gaseous CoOF2, name: difluorooxocobalt
functional: ωB97X-D3(BJ)
harmonic normal-mode frequency no. 1 of 6 counted from the lowest: 181 cm^-1
harmonic normal-mode frequency no. 2 of 6 counted from the lowest: 206 cm^-1
harmonic normal-mode frequency no. 3 of 6 counted from the lowest: 240 cm^-1
harmonic normal-mode frequency no. 4 of 6 counted from the lowest: 650 cm^-1
harmonic normal-mode frequency no. 5 of 6 counted from the lowest: 785 cm^-1
harmonic normal-mode frequency no. 6 of 6 counted from the lowest: 1004 cm^-1

gas-phase dissociation Y(MeCp)3 → Y(MeCp)2 + MeCp
functional: ωB97M-V//ωB97X-D3(BJ)
remark: not checked against measurements
BDE(0 K): 4.10 eV

LiF(100), reaction Li* + NH3(g) → Li(NH3)* at a top Li atom (originally bonded to 5 F), 1.18 nm² surface cell
functional: RPBE//r2SCAN+rVV10
remark: not checked against measurements
reaction energy for uptake of the ligand: -0.09 eV

the gas-phase dissociation TiCpCl → TiCp + Cl
functional: CCSD(T)//ωB97X-D3(BJ)
remark: not checked against measurements; a ground state's spin is unsure
BDE(0 K): 5.51 eV

reaction C2H4* → 2 CH2* on Si-terminated ZrSi2(021) (axes c < a < b)
functional: rev-vdW-DF2
remark: not checked against measurements
reaction energy for separately adsorbed reactants and products: -0.09 eV

a-SiO2 slab with 4.1 surface OH per nm², reaction CF3C2H4SH → C3H4F3S* + H* (by S-H scission, opening one of the surface's Si-O bonds), in-plane cell area 1.45 nm², pressure of the gas 10 Pa
functional: transition-state theory on optB88-vdW//r2SCAN+rVV10
remark: r2SCAN+rVV10 missed its lab check on sticking probabilities; a lower path may exist; one patch of a glass that a learned potential made; the slab has a lower form; with estimated vibrations
log10 of the first-order rate constant for reaction of the adsorbed species, in s⁻¹, at 250 °C: -2.8

CCHC(C)O adsorbed on Mo(321)
functional: rev-vdW-DF2
remark: this method missed its lab check
ΔE_f (vs. CH4(g), H2O(g), H2(g)): 2.81 eV

monoclinic HfO2 in P21/c, Ni on Hf's site, net spin 2 μB at charge 0 and 1 μB at charge -1
functional: HISS
remark: the spin is unsure; a lower electronic state was found; the host also self-traps holes; such barriers missed their lab check, and real ones can be far lower
Marcus barrier for hole capture in charge state -1: 0.00 eV

β-Si3N4 in P6_3/m, Si–O defect pair (Si(N)–O(i)), charge -3, on the N site with 3 Si at 1.73 to 1.74 Å, atom: O with 3 Si at 1.77 to 1.85 Å and 1 N at 2.23 Å, part of the defect
functional: HSE06 ΔSCF on r2SCAN geometries
remark: such values missed their lab check
O 1s core-level binding energy shift relative to substitutional O on the N site in charge state +1: -5.31 eV

one Rh atom on suspended single-layer 1H-WS2 with a vacancy cluster of one W plus its six nearest-neighbour S atoms, at its final position after adsorption
functional: r2SCAN+rVV10
Bader effective charge of Rh, positive for electron loss: -0.56 e
Hirshfeld moment on Rh: 0.01 Bohr magnetons
total spin moment M_tot: 1 Bohr magnetons
shortest Rh-W distance: 2.47 Å

gas-phase dissociation GeCl2(OEt) → GeCl2 + OEt
functional: B2GP-PLYP-D3(BJ)//ωB97X-D3(BJ)
remark: not checked against measurements; a structure keeps a stray imaginary mode
BDE(0 K): 1.77 eV

Si(100)-p(2×2) (clean, buckled dimers), surface Si atom (bonded to 3 Si, and to F of the adsorbate; 0.3 Å below the adsorbate-free surface's top heavy atom) beside reacted HF (split into F (on Si) and H (on Si)), adsorbate coverage of 0.85 per nm²
functional: r2SCAN ΔSCF on r2SCAN+rVV10 geometries
remark: other products may be lower
Si 2p3/2 core ionization energy (relative to the vacuum level of the surface with no adsorbate, calibrated using one experimental peak): 105.54 eV
XPS chemical shift of Si 2p3/2 from the substrate component: 1.30 eV
initial-state contribution to the Si 2p3/2 core-level shift relative to the substrate peak: 0.90 eV
Si 2p3/2 XPS shift due to final-state effects, measured from the substrate's own peak: 0.40 eV